formula, space group, case, functional, remark, result
otherwise H-covered Si(001)-2×1, -, "band of the wag of SiH2 bonded to Ge and Si (one mode per cell) at the reacting site after the step Si2H6(g) → Si2H5* + H* (at the two atoms of one dimer (bare Si and bare Ge)), 2.4 nm² cell", r2SCAN+rVV10, not checked against measurements; the product may have lower forms, "infrared intensity (per cell, field normal to the surface) 45 km/mol"
TaN, P-6m2, "free-standing 1.3 nm thick (0001) film, 9 atomic layers, both faces Ta-terminated, with 6.7 Cl atoms/nm² adsorbed in an ordered layer on the top face, 300 K, current along [11-20]", PBEsol + non-self-consistent spin-orbit coupling on rescaled r2SCAN geometries, not checked against measurements; a slightly lower magnetic state may exist; the adsorbed atoms are so close that they probably repel and overlap; for the clean film: functionals differ widely on its moments, ratio to the clean film's ballistic conductance (along the same crystal direction) 0.552
PF3 adsorbed on Mo/Si-terminated tetragonal MoSi2(110), -, -, RPBE//rev-vdW-DF2, the same calculation in rev-vdW-DF2 missed its lab check, "adsorption energy (negative if bound) -1.16 eV; formation energy (against HF(g), PH3(g) and H2(g)) -2.17 eV"
low-cristobalite SiO2(101) (single-silanol coverage: 4.9 nm⁻²), -, "band of the bend of OH bonded to Hf and Si (mixed with the Si-O stretch of OH bonded to Si; bend of OH bonded to Si; the higher in wavenumber of 2 such; 2 modes per cell) at the reacting site before the step Hf-O-H* + ZrCl4 → Hf-O-ZrCl3* + HCl (earlier: HfCl4 binds at O-H and loses Cl as HCl, then H2O replaces the grafted group's Cl with OH, releasing HCl (three times)), 1.6 nm² surface cell", r2SCAN+rVV10, not checked against measurements, "infrared intensity (per cell, field normal to the surface) 34 km/mol"
gaseous ZnMe(SH), -, name: methyl(sulfanyl)zinc, G0W0@ωB97X-D3(BJ)//ωB97X-D3(BJ), not checked against measurements, "binding energy of occupied level 2 (counted from the highest, with levels of like energy grouped) 10.2 eV; binding energy of occupied level 3 (counted from the highest, with levels of like energy grouped) 11.8 eV; binding energy of occupied level 4 (counted from the highest, with levels of like energy grouped) 13.6 eV; binding energy of occupied level 5 (counted from the highest, with levels of like energy grouped) 14.0 eV; binding energy of occupied level 6 (counted from the highest, with levels of like energy grouped) 14.0 eV; binding energy of occupied level 7 (counted from the highest, with levels of like energy grouped) 17.3 eV"
amorphous phase of In-Ga-Zn-O with 1:2:1 cation stoichiometry, -, "O atom (bonded to 3 Ga and 1 Zn; 3.05 Å from the defect) at an O vacancy (charge +2; the missing O was bonded to 1 In and 2 Ga; nearest metals In at 2.4 Å, Ga at 2.4 Å, Zn at 2.7 Å, Zn at 2.8 Å and Zn at 3.0 Å)", r²SCAN, such values missed their lab check; a learned potential made the glass, quadrupole coupling C_Q of ¹⁷O 3.20 MHz; field-gradient asymmetry η 0.70
wurtzite GaN, P63mc, "Pt on Ga's site, charge +2, spin 1/2, about Cs symmetry, nucleus: N with 1 Pt at 1.96 Å and 3 Ga at 2.01 to 2.03 Å, 1.96 Å from the atom with the most spin", r2SCAN on HSE06 geometries, in a test radical the isotropic part was over 25% off the all-electron value, isotropic ¹⁴N hyperfine coupling a 4.74 MHz; axial ¹⁴N hyperfine coupling b (A∥ = a + 2b) 3.61 MHz
amorphous InGaZnO4 with 6.9 OH/nm², -, "band of the C-C stretch of CH3 bonded to C (one mode per cell) at the reacting site before the step O-H* + O-ZnEt* → (O)2Zn* + C2H6 (earlier: ZnEt2 binds at O-H and loses Et as C2H6), 1.2 nm² surface cell", GGA-PBEsol, "not checked against measurements; one small patch, and a learned potential made the glass", "infrared intensity (per cell, field normal to the surface) 0.0 km/mol"
Al7BN8, Cm, "Bi on Al's site, an ordered alloy, on the 4b site with 4 N neighbours at a mean 1.88 Å", G0W0 from r2SCAN + r2SCAN relaxation energies, "spin-orbit coupling matters here, and is left out; a charge may not be stable; the host's gap may be too narrow; not converged with the cell's size; not checked against measurements", transition level above valence band (0/-1) 4.83 eV
cubic BAs, F-43m, "Ni on B's site, net spin 3 μB at charge 0 and 2 μB at charge -1", HSE, such energies were too low in their lab check, vertical emission energy if radiative (electron capture at charge 0) 1.08 eV; vertical photoionization energy (electron release from charge -1) 1.41 eV; vertical emission energy if radiative (hole capture at charge -1) 0.41 eV; vertical photoionization energy (hole release from charge 0) 0.74 eV
the reaction Mo(Cp)* → Mo* + (Cp)* on Si-terminated Mo5Si3(110), -, -, r2SCAN+rVV10//rev-vdW-DF2, this method puts whole depositions too far uphill, reaction energy (each species adsorbed separately) 2.72 eV
gas-phase conversion of SiH2Cl2 to PH2SiH2Cl via protonolysis by PH3 with release of HCl, -, -, r2SCAN-D4//ωB97X-D3(BJ), the same calculation in ωB97M-V missed its lab check on activation energies, "activation enthalpy at 298 K (from separated reactants, singlet path) 126.9 kJ/mol"
glassy In2O3, -, "O atom (bonded to 3 In; 2.54 Å from the defect) at an O vacancy holding one H (charge -1; as H on metal; the missing O was bonded to 4 In; nearest metals In at 1.9 Å, In at 2.2 Å, In at 2.4 Å, In at 2.4 Å and In at 3.4 Å)", r²SCAN, "not checked against measurements; a learned potential made the glass; it may ionize in a larger cell; metals trap two of the electrons, and in HSE06 such forms are almost never as stable as charge +1; includes a lasting rearrangement of the glass; without the cell's charged background, about 0.2 eV higher per unit of positive charge; with the core hole its sign may differ", initial-state O 1s binding-energy shift (relative to its element's mean in the defect-free film) -0.27 eV; initial-state O 1s binding-energy shift (relative to the same atom without the defect) -0.01 eV
one CH4 molecule on free-standing graphene with a hexavacancy formed by removing one six-membered ring, -, dissociatively chemisorbed, RPBE-D3(0) on r2SCAN+rVV10 geometries, "one such state, which may not be the lowest", size of the largest atomic moment that opposes the main one (in its PAW sphere) 0.52 μB; size of the largest atomic moment (in its PAW sphere) 0.52 μB
reaction Ru(hfac)2(CO)2* → Ru(CF3C(O)CC(CF3)O)(hfac)(CO)2* + H* on Ru(0001) precovered with 23.9 B per nm², -, "1.59 nm² cell, hfac: hexafluoroacetylacetonate", RPBE//rev-vdW-DF2, "the barrier may be too high, as the path starts above the reactants' lowest state; the search may have missed a lower arrangement of the layer; the reactant is unbound in this method, so this means little", activation barrier from the adsorbed reactant 1.73 eV
oxygen vacancy close to the Si(001)–SiO2 interface in structural model 3, -, "within non-crystalline SiO2, 5.6 Å from interface no. 1", HSE, one site in one model; one charge is only metastable; includes a wider rearrangement of the stack; this method missed its lab check, transition level above valence band of Si (+2/+1) 1.21 eV; transition level above valence band of Si (+2/0) -0.24 eV; transition level above valence band of Si (+1/0) -1.68 eV